When CaRh2P2 (I4/mmm) is calculated with r2SCAN meta-GGA, the centroid of the Ca-projected phonon DOS is 197 cm-1, the centroid of the Rh-projected phonon DOS is 149 cm-1 and the centroid of the P-projected phonon DOS is 284 cm-1. When TiBr2 (P-3m1) is calculated with r2SCAN+U+rVV10, the centroid of the Ti-projected phonon DOS is 186 cm-1 and the centroid of the Br-projected phonon DOS is 116 cm-1. When Tb2Co(SO4)2(TeO3)2 (P-1) is calculated with r2SCAN+U, the centroid of the Tb-projected phonon DOS is 133 cm-1, the centroid of the Co-projected phonon DOS is 215 cm-1, the centroid of the Te-projected phonon DOS is 187 cm-1, the centroid of the S-projected phonon DOS is 687 cm-1 and the centroid of the O-projected phonon DOS is 478 cm-1. We ran r2SCAN+rVV10 on BaSr2As4 (Fdd2) and found that its centroid of the Ba-projected phonon DOS is 92 cm-1, its centroid of the Sr-projected phonon DOS is 107 cm-1 and its centroid of the As-projected phonon DOS is 134 cm-1. We ran r2SCAN+rVV10 on Ag2AsPS4 (P1) and found that its centroid of the Ag-projected phonon DOS is 77 cm-1, its centroid of the As-projected phonon DOS is 163 cm-1, its centroid of the P-projected phonon DOS is 296 cm-1 and its centroid of the S-projected phonon DOS is 245 cm-1. When Er3CuGeS7 (P63) is calculated with r2SCAN meta-GGA, the centroid of the Er-projected phonon DOS is 96 cm-1, the centroid of the Cu-projected phonon DOS is 146 cm-1, the centroid of the Ge-projected phonon DOS is 217 cm-1 and the centroid of the S-projected phonon DOS is 256 cm-1. When LiYMo3O8 (P3m1) is calculated with r2SCAN+U, the centroid of the Li-projected phonon DOS is 509 cm-1, the centroid of the Y-projected phonon DOS is 160 cm-1, the centroid of the Mo-projected phonon DOS is 222 cm-1 and the centroid of the O-projected phonon DOS is 440 cm-1. When CrGeS3 (P21/m) is calculated with r2SCAN+rVV10, the centroid of the Cr-projected phonon DOS is 235 cm-1, the centroid of the Ge-projected phonon DOS is 153 cm-1 and the centroid of the S-projected phonon DOS is 252 cm-1.